{"compound": "Sc2Ga3AlN6", "space_group": "P2/m", "system": "neutral Sc vacancy, 24-atom cell", "method": "r2SCAN", "average outward movement of the atoms coordinating the defect site [Å]": 0.050, "maximum displacement of a host atom from its unrelaxed position [Å]": 0.150}
{"compound": "SnSi3", "space_group": "Imm2", "method": "PET-OMat-S (machine-learned potential)", "atomic volume [Å³/atom]": 24}
{"compound": "AlB2-type YSi2", "system": "vanadium atom occupying a Si lattice site, 1 in 24", "method": "PBEsol+DMFT", "largest paramagnetic-state d-shell local moment at long times [μ_B]": 2.297, "max. instantaneous d moment [μ_B]": 2.839}
{"compound": "monoclinic Ba3 Ni2 O6 Zn1", "space_group": "C2, no. 5", "method": "r2SCAN", "magnetic moment per atom [Bohr magnetons per atom]": 0.3}